Simulation summary

* FeB-type TiSi, -0.5% biaxial strain in the (001) plane: HSE06 hybrid DFT wavenumber of the lowest-lying optical phonon at the Brillouin zone centre (negative if imaginary) 177.2 1/cm
* In2Al2N3As (space group Cmm2, #35): HSE06 hybrid DFT wavenumber of the lowest-lying optical phonon at the Brillouin zone centre (negative if imaginary) 90.54 1/cm
* rhombohedral Sb (space group R-3m, #166), -3% biaxial strain in the (10-10) plane: HSE12s wavenumber of the lowest-lying optical phonon at the Brillouin zone centre (negative if imaginary) 99.65 1/cm
* MnNi5 (space group P4/mmm): r2SCAN meta-GGA (remark: not the ground state) wavenumber of the lowest-lying optical phonon at the Brillouin zone centre (negative if imaginary) 110.6 1/cm
* SrCuO6I (space group P312, #149), +0.75% uniaxial strain along [1-100]: r2SCAN meta-GGA wavenumber of the lowest-lying optical phonon at the Brillouin zone centre (negative if imaginary) 122.6 1/cm
* CaMg2H6 (space group P4/mmm), +2.4% biaxial strain in the (110) plane: DFT-LDA wavenumber of the lowest-lying optical phonon at the Brillouin zone centre (negative if imaginary) 128.7 1/cm, one-third of the trace of the high-frequency dielectric tensor 4.151, n∞ (orientational average) 2.037
* SrAlN (space group P4/nmm): HSE12s wavenumber of the lowest-lying optical phonon at the Brillouin zone centre (negative if imaginary) 97.93 1/cm
* PbCd4Se5 (space group I-4, #82): r2SCAN meta-GGA wavenumber of the lowest-lying optical phonon at the Brillouin zone centre (negative if imaginary) 40.60 1/cm
* ScZr4 (space group I4/m, #87): PET-OMat-S (machine-learned potential) wavenumber of the lowest-lying optical phonon at the Brillouin zone centre (negative if imaginary) 95.83 1/cm
* ordered In0.8Ga0.2P (space group R3m, #160): GFN1-xTB (tight binding) wavenumber of the lowest-lying optical phonon at the Brillouin zone centre (negative if imaginary) 35.55 1/cm
* Hf2Pb (space group I4/mmm, #139): HSE06 hybrid DFT wavenumber of the lowest-lying optical phonon at the Brillouin zone centre (negative if imaginary) 120.2 1/cm
* K3AlP2 (space group Ibam, #72): r2SCAN meta-GGA wavenumber of the lowest-lying optical phonon at the Brillouin zone centre (negative if imaginary) 67.28 1/cm